Li5 O6 Tc1 (C2/m, no. 12)
functional: r2SCAN
net magnetic moment: 0.00 μB/atom

ordered TlBr₀.₂₅Cl₀.₇₅ (Im3̄m, no. 229)
functional: r2SCAN+rVV10
density: 7.39 g/cm³
energy above competing phases: 6 meV/atom
cohesive energy: 3.00 eV/atom

pentahydrite (MgSO₄·5H₂O)
functional: r2SCAN+D3
net magnetic moment: 0.00 μB/atom

NiMnF6 (Fm-3m)
functional: HSE06
largest atomic moment: 2.56 μB
magnetisation: 0.54 T
lead of parallel spins over the best other order: 27 meV per magnetic atom
expt.: NiMnF6 (phase not stated): saturation moment per atom 0.569 μB (4.2 K)

Al(SeO₃)Br·6H₂O (R3, no. 146)
functional: r2SCAN+rVV10
volume: 9.9 Å³/atom

Bi2 Mn2 O13 Ru3 (Cm, no. 8)
functional: r2SCAN
density: 6.72 g/cm³
energy above competing phases: 115 meV/atom
cohesive energy: 4.69 eV/atom

W4P (P-4m2)
functional: r2SCAN
calculated band gap: 0.00 eV

marcasite-type RuTe2 (Pnnm)
functional: PBE
formation energy: -0.31 eV/atom
expt.: RuTe2 (pyrite type, Pa-3): formation enthalpy -0.618 eV/atom (298 K)

Li3 O12 U4 (P312, no. 149)
functional: r2SCAN
volume: 13.0 Å³/atom

K2 O5 Sr1 W1 (Imm2, no. 44)
functional: PBEsol
volume: 17.0 Å³/atom

C5 Ca1 Ta4 (R3̄m, no. 166)
functional: r2SCAN
net magnetic moment: 0.00 μB/atom

Hf4 Na1 S8 (F4̄3m, no. 216)
functional: PBE
calculated band gap: 0.00 eV

B1 O3 Tl1 (R3̄c, no. 167)
functional: r2SCAN
volume: 11.5 Å³/atom

Pt3 Sn3 Y2 (P6₃/mcm, no. 193), non-spin-polarized
functional: r2SCAN
volume: 22.7 Å³/atom

H3 La3 O8 V1 (P2₁/m, no. 11)
functional: r2SCAN+U+rVV10
volume: 12.4 Å³/atom

Ba4 Bi1 K1 P2 (C2/c, no. 15), non-spin-polarized
functional: r2SCAN+rVV10
shear modulus: 10 GPa
Young's modulus: 27 GPa

Cr1 Fe1 O3 (R3̄, no. 148)
functional: r2SCAN+rVV10
density: 5.30 g/cm³
energy above competing phases: 11 meV/atom
cohesive energy: 5.54 eV/atom
expt.: Cr1 Fe1 O3 (R-3c): density 5 g/cm³

Ca1 Mo1 O6 Sr2 (Pmmn, no. 59)
functional: r2SCAN
formation energy: -2.87 eV/atom

Li1 N2 Nb1 (Pnma, no. 62)
functional: HSE06
calculated least direct gap: 2.07 eV

Ti4N5 (C2/m)
functional: PBE
net magnetic moment: 0.00 μB/atom

N2 Se1 Sr4 (Cmcm, no. 63)
functional: r2SCAN
net magnetic moment: 0.00 μB/atom

Al1 Ge1 Ta4 (P4/nbm, no. 125)
functional: PBE
density: 13.33 g/cm³
energy above competing phases: 33 meV/atom
cohesive energy: 6.88 eV/atom
states at Fermi level: 0.62 per eV per atom

Li2SnN2 (P-3m1)
functional: PBE
density: 5.18 g/cm³
energy above competing phases: -4 meV/atom
cohesive energy: 3.63 eV/atom

O6 Pu2 Sr1 (P3₁12, no. 151)
functional: r2SCAN
net magnetic moment: 0.67 μB/atom

C4 Co1 Sc3 (Immm, no. 71)
functional: PBE
formation energy: -0.46 eV/atom

double perovskite Ba₂NiMoO₆
functional: HSE06
calculated band gap: 3.76 eV

He2 Ni1 O2 (R3̄m, no. 166)
functional: r2SCAN+rVV10
formation energy: -0.55 eV/atom

As1 O4 Sb1 (P2₁/m, no. 11)
functional: r2SCAN
density: 4.72 g/cm³
energy above competing phases: 22 meV/atom
cohesive energy: 4.13 eV/atom

Mn2NI (Pna21)
functional: r2SCAN+rVV10
volume: 20.2 Å³/atom

AgRuF7 (C2)
functional: r2SCAN
formation energy: -1.72 eV/atom

Br1 Cl4 Sb1 (Pmmn, no. 59)
functional: r2SCAN+D4
volume: 32.4 Å³/atom

PbICl (P4/nmm)
functional: r2SCAN+rVV10
density: 6.74 g/cm³
cohesive energy: 3.05 eV/atom